ordered Ga₀.₈Al₀.₂Sb₀.₄As₀.₆ (Imm2, orthorhombic) / PET-MAD-S 1.6 (machine-learned potential) / formation energy from the elements: -0.36 eV per atom
Zn₂SiSe₄ (I-42d, tetragonal) / HSE06 / formation energy from the elements: -0.59 eV per atom
BaLuCuAlO₅ (P4mm, tetragonal) / rSCAN (remark: doubtful: it includes the strain energy of another functional's geometry) / formation energy from the elements: -2.86 eV per atom
orthorhombic perovskite CaVO₃ / OFR2 / formation energy from the elements: -2.89 eV per atom
CFN (I4mm, tetragonal) / r2SCAN+D3(BJ) / formation energy from the elements: -0.11 eV per atom
ScFeO₃ (R-3c, rhombohedral) / rSCAN (remark: doubtful: it includes the strain energy of another functional's geometry) / formation energy from the elements: -2.57 eV per atom
Ca3PdGa3Ge2 (P-62m) / r2SCAN / formation energy from the elements: -0.69 eV per atom
Zr₂Si (P6₃/mmc, hexagonal) / PBEsol / formation energy from the elements: -0.67 eV per atom; vs experiment: Zr2Si (CuAl2 type, I4/mcm): formation enthalpy = -50 kcal/mol, or -0.723 eV/atom (298 K)
Nb₂CoAl₄ (Cm, monoclinic), ferromagnetic configuration / r2SCAN+rVV10 (remark: doubtful: it includes the strain energy of another functional's geometry) / formation energy from the elements: -0.26 eV per atom
Ti3Al (Pm-3n) / PBEsol / formation energy from the elements: -0.23 eV per atom; vs experiment: Ti3Al (ε): formation enthalpy = -110 kJ/mol
MgTaRuPt (F-43m, cubic) / r2SCAN / formation energy from the elements: -0.53 eV per atom
CaO₂ (I4₁/amd, tetragonal) / HSE06 (remark: doubtful: it includes the strain energy of another functional's geometry) / formation energy from the elements: -1.05 eV per atom; vs experiment: CaO2 (I4/mmm): formation enthalpy = -157.5 kcal/mol
ordered CsCaP₀.₅As₀.₅ (P4mm, tetragonal) / r2SCAN / formation energy from the elements: -1.02 eV per atom
vacancy-ordered double perovskite Rb₂SeBr₆ (Fm-3m, cubic) / HSE06 / formation energy from the elements: -1.01 eV per atom
AgCuZnSnSe₄ (P1, triclinic) / HSE06 / formation energy from the elements: -0.50 eV per atom
SbIn3Se6 (P21/m) / PBEsol / formation energy from the elements: -0.42 eV per atom
ordered Ga₀.₅Al₀.₅As₀.₂₅Sb₀.₇₅ (C2, monoclinic) / vdW-DF2 / formation energy from the elements: -0.32 eV per atom
Li₃SeH (Pm-3m, cubic) / PBEsol / formation energy from the elements: -0.93 eV per atom
ordered In₀.₃₇₅Ga₀.₆₂₅As₀.₈₇₅Sb₀.₁₂₅ (Pm, monoclinic) / PBEsol / formation energy from the elements: -0.20 eV per atom
K₃RhClF₅ (Cm, monoclinic) / r2SCAN+SOC / formation energy from the elements: -2.43 eV per atom
CBrN (Imm2, orthorhombic) / RPA@r2SCAN / formation energy from the elements: 0.46 eV per atom; vs experiment: CBrN (Pmmn): formation enthalpy = 33.58 kcal/mol (298 K)
NiCuCl₆ (R-3, rhombohedral) / WC (remark: doubtful: it includes the strain energy of another functional's geometry) / formation energy from the elements: -0.40 eV per atom
PbMg₂Se₂Te (P3m1, trigonal) / rMS-RPBEl / formation energy from the elements: -0.85 eV per atom
W₂Ir₃Co₃ (Pm, monoclinic) / MS2 (remark: doubtful: it includes the strain energy of another functional's geometry) / formation energy from the elements: -0.24 eV per atom